DFT results

crystal & symmetry & system & method & result \\
\hline
orthorhombic Co$_4$Pt$_2$Cu$_3$Ni$_3$ & Pmm2, no. 25 & (1+1) SL & DFT-PBEsol & density of states within about 0.4 eV of the Fermi level 1.123 states/eV per atom; spin polarisation near the Fermi level -62.02 %; largest spin moment on one atom 1.769 μB \\
AlB2-type TaB2 & P6/mmm & - & WC+SOC & density of states within about 0.4 eV of the Fermi level 0.332 states/eV per atom \\
monoclinic Ni$_2$GaSnAl & P2/m, no. 10 & (1+1) SL & HSE12s & density of states within about 0.4 eV of the Fermi level 0.180 states/eV per atom \\
rhombohedral Ru$_2$CoNi$_2$Al$_3$ & R3m, no. 160 & - & DFT (LDA) & density of states within about 0.4 eV of the Fermi level 0.798 states/eV per atom; spin polarisation near the Fermi level -33.40 %; largest spin moment on one atom 1.511 μB \\
rhombohedral Mg$_4$Co$_2$Zn$_3$Cd$_3$ & R-3m, no. 166 & (2+2) SL & DFT-PBEsol & density of states within about 0.4 eV of the Fermi level 0.531 states/eV per atom; spin polarisation near the Fermi level -15.38 % \\
tetragonal Nb$_2$Fe & I4/mmm, no. 139 & - & DFT-HSE06 & density of states within about 0.4 eV of the Fermi level 0.499 states/eV per atom; spin polarisation near the Fermi level 15.73 %; largest spin moment on one atom 2.509 μB \\
orthorhombic TiVB$_2$ & Pmc2$_1$, no. 26 & (2+2) SL & DFT-r2SCAN & density of states within about 0.4 eV of the Fermi level 0.405 states/eV per atom \\
hexagonal InSn & P-6m2, no. 187 & (1+1) SL & DFT-r2SCAN & density of states within about 0.4 eV of the Fermi level 0.518 states/eV per atom \\
orthorhombic Ta$_2$CoAgCu$_4$ & Pmm2, no. 25 & (1+1) SL & v2-sregTM & density of states within about 0.4 eV of the Fermi level 0.581 states/eV per atom \\
orthorhombic LaYScGaC & Pmm2, no. 25 & (2+2) SL & DFT-PBEsol & density of states within about 0.4 eV of the Fermi level 0.545 states/eV per atom \\
monoclinic CaCuAuSn$_2$ & P2/m, no. 10 & (1+1) SL & DFT-r2SCAN & density of states within about 0.4 eV of the Fermi level 0.359 states/eV per atom \\
tetragonal HfMn$_2$AsP & P4/mmm, no. 123 & (1+1) SL & LDA (VWN) & density of states within about 0.4 eV of the Fermi level 0.810 states/eV per atom \\
orthorhombic LaYIr$_2$As$_2$ & Imm2, no. 44 & (1+1) SL & DFT-r2SCAN & density of states within about 0.4 eV of the Fermi level 0.528 states/eV per atom \\
orthorhombic BaIrS$_2$ & Cmcm, no. 63 & - & DFT-PBEsol & density of states within about 0.4 eV of the Fermi level 0.455 states/eV per atom \\
Ti2Au & I4/mmm & - & DFT-HSE06 & density of states within about 0.4 eV of the Fermi level 0.380 states/eV per atom \\
tetragonal V$_6$PdPt & P-4m2, no. 115 & (2+2) SL & rev-vdW-DF2 & density of states within about 0.4 eV of the Fermi level 1.273 states/eV per atom \\
rhombohedral Sc$_4$AuCuAgCd & R3m, no. 160 & (1+1) SL & optPBE-vdW & density of states within about 0.4 eV of the Fermi level 0.967 states/eV per atom \\
orthorhombic Sc$_2$ZnSe & Cmcm, no. 63 & - & DFT-r2SCAN & density of states within about 0.4 eV of the Fermi level 0.636 states/eV per atom \\
tetragonal Yb$_2$PdPtSb$_2$ & P-4m2, no. 115 & (1+1) SL & HISS & density of states within about 0.4 eV of the Fermi level 0.604 states/eV per atom \\
orthorhombic WCo & Pmma, no. 51 & - & MS-PBEl & density of states within about 0.4 eV of the Fermi level 0.831 states/eV per atom \\
tetragonal NiAgIn$_4$ & P4/nbm, no. 125 & (1+1) SL & DFT (LDA) & density of states within about 0.4 eV of the Fermi level 0.473 states/eV per atom \\
Ag & Im-3m & - & DFT-PBEsol & density of states within about 0.4 eV of the Fermi level 0.275 states/eV per atom; elastic constant C11 107.9 GPa; elastic constant C12 118.9 GPa; elastic constant C44 67.57 GPa \\
trigonal Ti$_4$AlGaO$_2$ & P-3m1, no. 164 & (2+2) SL & DFT-r2SCAN & density of states within about 0.4 eV of the Fermi level 0.587 states/eV per atom \\
tetragonal Zr$_3$Cu$_2$In & P4/mmm, no. 123 & - & BEEF-vdW & density of states within about 0.4 eV of the Fermi level 0.889 states/eV per atom \\